DFT results

aqueous species Ru(C6H4NO2)(H2O)4²⁺, octahedral, doublet, ligand bound by 1 carboxyl O and 1 ring N; ligand, in any protonation state: picolinate / ωB97M-V/SMD//B3LYP-D4 with no outer waters / HOMO energy -10.054 eV / LUMO energy (may be a diffuse state) -1.448 eV / continuum solvation energy -952.4 kJ/mol / dipole moment (about the center of mass) 20.55 D
erbium-doped Hf0.5Zr0.5O2 in the polar Pca2_1 phase, Er on 18.8% of cation sites with compensating V_O on 4.69% of O sites, stress-free, one quasi-random Hf13Zr13Er6O61 cell, single domain, axis 1 the long one and 3 along the polarization as counted from fluorite / LDA (remark: not checked against measurements; the polar phase is strongly distorted; a more distorted form of the stress-free polar phase is lower) / piezoelectric constant e31 3.29 C/m² / piezoelectric constant e32 -0.11 C/m² / piezoelectric constant e15 0.20 C/m² / piezoelectric constant e24 0.99 C/m²
O adatom on clean Rh(111), coverage 1.01 per nm² / rev-vdW-DF2 (remark: the same calculation in r2SCAN+rVV10 missed its lab check) / adsorption energy (negative if bound) -5.26 eV / adsorption energy (against half a free O2 molecule) -2.17 eV
stage-1 rubidium graphite, r2SCAN structure, axes a < b < c / HSE06 / ballistic conductance per area (across the (001) plane) 0.0730 ×10¹⁵ S/m² / ballistic conductance per area (across the (100) plane) 0.416 ×10¹⁵ S/m² / ballistic conductance per area (across the (010) plane) 0.399 ×10¹⁵ S/m² / ballistic conductance per area (across the (110) plane) 0.398 ×10¹⁵ S/m² / ballistic conductance per area (across the (101) plane) 0.408 ×10¹⁵ S/m² / ballistic conductance per area (across the (011) plane) 0.375 ×10¹⁵ S/m²
low-density amorphous InGaZnO4 (4.75 g/cm³), O atom (neighbours Ga at 1.86 Å (which has 4 O), Ga at 1.87 Å (3 O), Ga at 1.94 Å (4 O); 3.0 Å from the defect) at an O vacancy holding two H (charge +1; as H2; the missing O was bonded to 1 Ga and 2 Zn; nearest metals Ga at 1.8 Å, Zn at 2.6 Å, Zn at 2.8 Å, In at 3.1 Å and Ga at 3.7 Å) / r²SCAN (remark: not checked against measurements; a learned potential made the glass; the structure isn't a minimum in HSE06; this form is never the stable one in HSE06) / isotropic ¹⁷O hyperfine coupling -44.9 MHz / principal ¹⁷O hyperfine value (smallest in size) -33.2 MHz / principal ¹⁷O hyperfine value (middle in size) -33.5 MHz / principal ¹⁷O hyperfine value (largest in size) -68.0 MHz
amorphous HfO2 surface with an OH density of 6.7 nm⁻², reaction [C2H5O]* + HfI4 → I* + [C2H5O]HfI3 at a full inhibitor layer of ethanol (bound by EtOH + OH* → C2H5O* + H2O; 5.9 per nm²), less one molecule per cell,, 1.19 nm² cell / r2SCAN+rVV10 (remark: not checked against measurements; a lower path may exist; from a constrained structure, not a true saddle; one patch of a glass that a learned potential made; the top may be a constrained point on the way into the layer) / transition-state energy (relative to the separated reactants) -0.01 eV
aqueous equilibrium [InF2(H2O)4]⁺ + F⁻ ⇌ [InF3(H2O)4] / LC-ωPBE-D3(BJ)/SMD//B3LYP-D4 with no outer waters (remark: the same calculation in ωB97M-V/SMD missed its lab check; the method's mean absolute error on like measurements is 8.8 log units; a structure keeps a stray imaginary mode) / log10 of the binding constant at 25 °C 11.3
interstitial carbon impurity at the Σ17 asymmetric grain boundary (1 -5 5)/(-7 -1 1) in body-centred cubic molybdenum, misorientation angle 61.9°, site ranked 3 of 64 from the most stable by a learned potential, 0.71 solute atoms per nm² / PBEsol (remark: not checked against measurements) / segregation energy from its most stable site in bulk Mo (negative if bound) -1.82 eV